DFT results

Cu2Al3 (P-3m1, trigonal), Fe substituting for Cu (FeCu), 1 in 12 by DFT (r2SCAN) -> density of states within about 0.4 eV of the Fermi energy 0.248 states/eV per atom
Co7Pd4Ni3 (P3m1, trigonal), Zn substituting for Co (ZnCo) (site 1 of 7), 3.57% Zn by DFT (PBEsol) -> density of states within about 0.4 eV of the Fermi energy 1.178 states/eV per atom, spin polarisation of the electronic states near the Fermi level -58.71 %, total magnetic moment per cell 57.8 μ_B, highest spin magnetic moment among all atomic sites 1.844 μ_B
ordered TiNiGe0.25Si0.75 (Pm, monoclinic), Sc substituting for Ti (ScTi) (next to 1 Ge, 6 Ni and 4 Si), 25% Sc by WC -> density of states within about 0.4 eV of the Fermi energy 0.643 states/eV per atom
Zr5C4N (Immm, orthorhombic), neutral vacant Zr site (VZr) (site 3 of 3), 30-atom cell by r²SCAN+SOC -> density of states within about 0.4 eV of the Fermi energy 0.209 states/eV per atom
Ti3AlCN MAX phase (P-3m1, trigonal) by DFT (PBEsol) -> density of states within about 0.4 eV of the Fermi energy 0.402 states/eV per atom
Pt2PdNi5 (R3m, rhombohedral), Ag substituting for Ni (AgNi) (site 1 of 5), 20% Ag by DFT-LDA -> density of states within about 0.4 eV of the Fermi energy 1.363 states/eV per atom, spin polarisation of the electronic states near the Fermi level -53.78 %, total magnetic moment per cell 3.298 μ_B, highest spin magnetic moment among all atomic sites 0.758 μ_B
ordered PtSSe0.6Te0.4 (P3m1, trigonal) by HSE06+D3(BJ) -> density of states within about 0.4 eV of the Fermi energy 0.187 states/eV per atom
Hf4ZnGaN2 (P-6m2), Cd substituting for Zn, 1 in 4 by BEEF-vdW -> density of states within about 0.4 eV of the Fermi energy 0.337 states/eV per atom
Co3In2O8 (C2/m, monoclinic) by DFT (r2SCAN) -> density of states within about 0.4 eV of the Fermi energy 0.433 states/eV per atom, spin polarisation of the electronic states near the Fermi level -51.85 %, G_VRH 75.99 GPa, Young's modulus E in the Hill approximation 202.7 GPa, highest spin magnetic moment among all atomic sites 0.328 μ_B, Poisson's ratio νH in the Hill approximation 0.334
TiNb3Co7Cu (R3m, rhombohedral), Li substituting for Cu (LiCu), 1 in 4 by optPBE-vdW -> density of states within about 0.4 eV of the Fermi energy 1.404 states/eV per atom
MoNi2Si2 (P4/mbm, tetragonal) by r²SCAN+rVV10 -> density of states within about 0.4 eV of the Fermi energy 0.206 states/eV per atom
TaWS4 (R3m, rhombohedral) by DFT-LDA -> density of states within about 0.4 eV of the Fermi energy 0.348 states/eV per atom
Zr3TaSi2 (Fmm2, orthorhombic) by HSE12 -> density of states within about 0.4 eV of the Fermi energy 0.319 states/eV per atom
CaTl3 (Pm-3m, cubic) by DFT (r2SCAN) -> density of states within about 0.4 eV of the Fermi energy 0.508 states/eV per atom
Mg2Sc6CO (Fm-3m) by hybrid DFT (HSE06) -> density of states within about 0.4 eV of the Fermi energy 0.547 states/eV per atom
MoSi2-type Ti2Pd (I4/mmm, tetragonal) by r²SCAN+SOC -> density of states within about 0.4 eV of the Fermi energy 0.688 states/eV per atom
MnSn4 (Fmmm, orthorhombic), neutral interstitial O (O(i)), 30-atom cell by hybrid DFT (HSE06) -> density of states within about 0.4 eV of the Fermi energy 0.412 states/eV per atom, spin polarisation of the electronic states near the Fermi level -0.04 %, total magnetic moment per cell 0.106 μ_B
Pd4Ag3Cu (C2/m, monoclinic), Hg substituting for Ag (HgAg) (next to 4 Ag and 8 Pd), 1 in 12 by r²SCAN+SOC -> density of states within about 0.4 eV of the Fermi energy 0.514 states/eV per atom
W2Si (I4/mcm, tetragonal), neutral interstitial C (C(i)), 24-atom cell by DFT (r2SCAN) -> density of states within about 0.4 eV of the Fermi energy 0.500 states/eV per atom
BaRh2Ge2 (I4/mmm, tetragonal) by BEEF-vdW -> density of states within about 0.4 eV of the Fermi energy 0.384 states/eV per atom
ZrP (R3m, rhombohedral), neutral vacant P site (VP) (site 1 of 2), 28-atom cell by HSE12s -> density of states within about 0.4 eV of the Fermi energy 0.320 states/eV per atom
Pt2Si (I4/mmm), Re substituting for Pt, 1 in 16 by hybrid DFT (HSE06) -> density of states within about 0.4 eV of the Fermi energy 0.162 states/eV per atom
Ta2N (P-31m), V substituting for Ta, 1 in 18 by r²SCAN+SOC -> density of states within about 0.4 eV of the Fermi energy 0.370 states/eV per atom
Ge2Si3C2 (Cm, monoclinic), neutral C-on-Ge antisite (CGe) (site 1 of 4), 42-atom cell by r²SCAN+SOC -> density of states within about 0.4 eV of the Fermi energy 0.111 states/eV per atom